{"formula": "MgB7", "sg": "#74", "xc": "HSE06 hybrid DFT", "magnetization M [μB/atom]": 0.0}
{"formula": "CaMgZn2O4", "sg": "Cmc21", "xc": "r2SCAN meta-GGA", "magnetization M [μB/atom]": 0.0}
{"formula": "Be6TiGe2O12", "sg": "P-1", "xc": "r2SCAN meta-GGA", "magnetization M [μB/atom]": 0.0}
{"formula": "Pt2IrTeSe5", "sg": "#10", "xc": "r2SCAN meta-GGA", "magnetization M [μB/atom]": 0.0}
{"formula": "Cu3Al", "sg": "#12", "xc": "r2SCAN meta-GGA", "magnetization M [μB/atom]": 0.0}
{"formula": "MnCoP8", "sg": "#15", "xc": "r2SCAN meta-GGA", "magnetization M [μB/atom]": 0.0}
{"formula": "LiGe", "sg": "#63", "xc": "rev-vdW-DF2", "magnetization M [μB/atom]": 0.0}
{"formula": "Ti2MnCo3Sb3", "sg": "#44", "xc": "r2SCAN meta-GGA", "remark": "the magnetic order is undecided", "magnetization M [μB/atom]": 0.3}
{"formula": "VMoN2", "sg": "P-6m2", "xc": "r2SCAN meta-GGA", "magnetization M [μB/atom]": 0.0}
{"formula": "ThGeO4", "sg": "#141", "xc": "HSE06 hybrid DFT", "magnetization M [μB/atom]": 0.0}
{"formula": "BaAgCuSiSe4", "sg": "#9", "xc": "r2SCAN meta-GGA", "magnetization M [μB/atom]": 0.0}
{"formula": "Ba2YbSc2S6", "sg": "#15", "xc": "r2SCAN meta-GGA", "magnetization M [μB/atom]": 0.0}
{"formula": "MgAlVO4", "sg": "#74", "xc": "r2SCAN+U", "magnetization M [μB/atom]": 0.0}
{"formula": "cubic Ca2Si", "xc": "r2SCAN meta-GGA", "magnetization M [μB/atom]": 0.0}
{"formula": "WFe2Zn", "sg": "Fm-3m", "xc": "r2SCAN meta-GGA", "magnetization M [μB/atom]": 0.0}
{"formula": "Ni2Cu3Zn4Ga", "sg": "#123", "xc": "r2SCAN meta-GGA", "magnetization M [μB/atom]": 0.0}
{"formula": "TiTaO3N", "sg": "#4", "xc": "r2SCAN meta-GGA", "magnetization M [μB/atom]": 0.0}
{"formula": "Si27As4", "sg": "#217", "xc": "r2SCANh", "magnetization M [μB/atom]": 0.0}
{"formula": "Rb2Sn5As6", "sg": "#217", "xc": "r2SCAN+rVV10", "magnetization M [μB/atom]": 0.0}
{"formula": "KNb3C2S2", "sg": "#194", "xc": "r2SCAN meta-GGA", "magnetization M [μB/atom]": 0.0}
{"formula": "ordered Hg0.2Zn0.8SiAs2", "sg": "#1", "xc": "r2SCANh", "magnetization M [μB/atom]": 0.0}
{"formula": "ScVCoB6", "sg": "#55", "xc": "r2SCAN meta-GGA", "magnetization M [μB/atom]": 0.0}
{"formula": "Ba2AgBi", "sg": "#38", "xc": "r2SCAN+rVV10", "magnetization M [μB/atom]": 0.0}
{"formula": "Ag2Be6ScAlO10", "sg": "#164", "xc": "r2SCAN meta-GGA", "magnetization M [μB/atom]": 0.0}
{"formula": "PdCu2Te", "sg": "I4/mmm", "xc": "r2SCAN meta-GGA", "magnetization M [μB/atom]": 0.0}
{"formula": "Ba3Ga2Ge4", "sg": "P31m", "xc": "r2SCAN meta-GGA", "magnetization M [μB/atom]": 0.0}
{"formula": "InSi8P", "sg": "#160", "xc": "HSE06 hybrid DFT", "magnetization M [μB/atom]": 0.0}
{"formula": "LiGaS2", "sg": "#33", "xc": "HSE06 hybrid DFT", "magnetization M [μB/atom]": 0.0}
{"formula": "BaZrS3", "sg": "#194", "xc": "r2SCAN+U", "magnetization M [μB/atom]": 0.0}
{"formula": "Pt2HfO6", "sg": "#162", "xc": "r2SCAN meta-GGA", "magnetization M [μB/atom]": 0.0}
{"formula": "KNiPb4", "sg": "I4/mcm", "xc": "r2SCAN meta-GGA", "magnetization M [μB/atom]": 0.0}
{"formula": "K2LiAsO4", "sg": "#4", "xc": "r2SCAN meta-GGA", "magnetization M [μB/atom]": 0.0}